DFT results

Calculations on Cs2PbZn2S4 (C2/m) (-0.8% biaxial strain in the (001) plane) with r²SCAN-L yield an electron band mass of 0.52 mₑ.
Calculations on orthorhombic RuP4 (C222_1, no. 20) with r²SCAN yield an electron band mass of 0.33 mₑ.
Calculations on triclinic Y4N2STeSe (P-1, no. 2) (P-1-type order, 80% pairs of dissimilar atoms) with vdW-DF3-opt2 yield an electron band mass of 0.63 mₑ.
Calculations on orthorhombic La2TiGeO7 (Cmc2_1, no. 36) with PBEsol yield an electron band mass of 2.83 mₑ.
Calculations on tetragonal Al2PSb (I-42d, no. 122) (-0.8% strain applied along the [100] axis) with PBEsol (remark: doubtful) yield an electron band mass of 0.37 mₑ.
Calculations on orthorhombic C7H9N (Fdd2, no. 43) with vdW-DF-cx (remark: doubtful) yield an electron band mass of 2.86 mₑ.
Calculations on LaMnSbO6 (P312) (at 9 GPa) with PBEsol yield an electron band mass of 1.14 mₑ.
Calculations on Li2Ba2BiSb (Imma) (+2% biaxial strain in the (001) plane, other dimensions held) with PBEsol (remark: doubtful: the gap is so narrow that the bands may be inverted) yield an electron band mass of 0.55 mₑ.
Calculations on trigonal BeZn2Se2Te (P3m1, no. 156) with HSE06 yield an electron band mass of 0.16 mₑ.
With PBEsol, we obtain for rhombohedral PbZn5S4Te2 (R3, no. 146) an electron band mass of 0.29 mₑ.
Calculations on In3Al2P3As2 (R3m) (at 1 GPa) with PBEsol yield an electron band mass of 0.07 mₑ.
Calculations on monoclinic KLiTeBr4Cl2 (C2, no. 5) with PBEsol yield an electron band mass of 1.04 mₑ.